Simulation summary

| compound | space group | case | functional | remark | result | lab value |
|---|---|---|---|---|---|---|
| Sc$_{6}$SiSe$_{5}$ | C2/m, no. 12 | (010) slab, d$_{slab}$ = 11.5 Å | PBEsol | - | density of states within about 0.2 eV of the Fermi energy 0.606 states/eV per atom | - |
| In$_{2}$GaSe$_{2}$S | P3m1, no. 156 | neutral In antisite on the Ga site (site 1 of 2), 36-atom cell, chemical potentials of the pure elements | r2SCAN+D3(BJ) | - | formation energy -0.1 eV | - |
| CaMgSi2P4 | I-4 | (100) surface, 15.8 Å film | TASK | - | ionization potential (IP) 5.6 eV | - |
| TiAl$_{2}$Cu$_{2}$ | R$\bar{3}$m, no. 166 | - | MACE-MPA-0 (machine-learned potential) | doubtful: the cell and its end members may not have kept one structure | alloy formation enthalpy from the I4/m parent compounds TiCu$_{4}$ and TiAl$_{4}$ -13.53 meV atom⁻¹ | - |
| CaSb2F12 | C2 | - | HSEsol | - | calculated band gap 7.2 eV | - |
| In$_{6}$P$_{2}$As$_{3}$Sb | P3m1, no. 156 | neutral Sb antisite on the In site (site 3 of 6), 36-atom cell, chemical potentials of the pure elements | HSE06 | doubtful: it includes the strain energy of another functional's geometry | formation energy 0.2 eV | - |
| MgZnO$_{2}$ | P4/nmm, no. 129 | (100) slab, d$_{slab}$ = 7.5 Å | r2SCAN+rVV10 | - | calculated band gap 1.1 eV | Mg0.5Zn0.5O (alloy): band gap = 4.5 eV (film) |
| CaRu$_{6}$P$_{4}$ | P$\bar{6}$m2, no. 187 | neutral vacancy on the Ru sublattice (4-fold site), cell size N$_{atoms}$ = 33 | r2SCAN | - | mean outward relaxation of the nearest neighbours around the defect 0.068 Å; maximum change in position of a host atom 0.152 Å | - |
| TiSnS$_{4}$ | Imma, no. 74 | (110) slab, d$_{slab}$ = 7.5 Å | r2SCAN | - | mean NN distance 2.389 Å; height difference between the highest and lowest nuclei in the film 5.694 Å; minimum atomic pair distance r$_{min}$ 2.317 Å | - |
| Cu$_{3}$Sn | I4/mmm, no. 139 | Li replacing Cu (site 2 of 2), 1 in every 24 substituted | r2SCAN+rVV10 | - | substitution energy E$_{sub}$ -0.5 eV | - |
| Hf$_{2}$Zr$_{2}$S$_{7}$Se | P3m1, no. 156 | neutral vacancy on the S sublattice (site 6 of 7), cell size N$_{atoms}$ = 48 | HLE16 | doubtful | total spin moment m$_{s}$ of the cell 1.951 μB | - |
| Ti$_{3}$NbGe$_{5}$Si$_{3}$ | P2, no. 3 | Zn replacing Ge (next to 4 Ge, 1 Nb, 5 Si and 4 Ti), 1 in every 15 substituted | r2SCAN+SOC | - | density of states within about 0.4 eV of the Fermi energy 0.336 states/eV per atom | - |
| cubic dicalcium stannide | - | - | PET-OMAD-S (machine-learned potential) | - | V/N 35 Å3/atom | - |
| Ba$_{3}$Bi$_{4}$O$_{12}$ | Im$\bar{3}$, no. 204 | neutral vacancy on the Bi sublattice, 38-atom cell, chemical potentials of the pure elements | HSE06 | doubtful: it includes the strain energy of another functional's geometry | formation energy 7.5 eV | - |
| Ir$_{4}$CuAuZn$_{6}$ | C2/m, no. 12 | - | HSE06 | - | density of states within about 0.4 eV of the Fermi energy 0.159 states/eV per atom; G$_{VRH}$ 82.95 GPa; polycrystalline Young's modulus (Hill) 216.5 GPa; max. Γ phonon freq. (computed cell) 248.4 cm-1; isotropic Poisson ratio (VRH) 0.305; aggregate compressional wave velocity V$_{P}$ 4.559 km/s | - |
| Ag$_{3}$Sn | P6$_{3}$/mmc, no. 194 | neutral N in an interstitial position, 24-atom simulation cell, Sn-rich chemical potentials | LDA | doubtful: it includes the strain energy of another functional's geometry | formation energy 1.8 eV | - |